First-principles data

At the r2SCAN level, substitutional Be on the Si site at the Si-core 90° Shockley partial in SiC (silicon carbide) in F-43m, No. 216 (Burgers vector 1/6⟨112⟩, line along ⟨110⟩, glide plane (111), core structure: glide set, with the double-period reconstruction, one defect per 12.3 Å of line) shows a distance between beryllium and its closest atom in the bulk, charge -1 of 1.83 Å, a q_Löwdin(Be), bulk, defect charge -1 of 1.49 e and a Hirshfeld magnetic moment of Be in the bulk in charge state -1 of 0.05 μ_B.
At the r2SCAN level, interstitial Be at the Ga core of the 90° Shockley partial in GaSb in F-43m (Burgers vector 1/6⟨112⟩, line along ⟨110⟩, glide plane (111), core structure: glide set, with the double-period reconstruction, one defect per 17.3 Å of line) shows a distance between beryllium and its closest atom in the bulk, charge 0 of 2.46 Å, a q_Löwdin(Be), bulk, defect charge 0 of 1.31 e and a ΔV_rel (bulk, q = 0) of 4.2 Å3.
According to r2SCAN, substitutional Be on the Al site at the Al-core 30° Shockley partial in AlAs (aluminum arsenide) in F-43m, No. 216 (Burgers vector 1/6⟨112⟩, line along ⟨110⟩, glide plane (111), core structure: glide set, with its core atoms paired along the line, one defect per 16.1 Å of line) has a dNN(Be) at the dislocation core, q = +1 of 2.19 Å, a q_Löwdin(Be) at the dislocation core, defect charge q = +1 of 1.35 e, a distance of the lowest-energy site from the dislocation core centre, charge state +1 of 0.6 Å and a ΔV/V (Voronoi) of its most favorable site in the clean core (q = +1) of 1.9 %.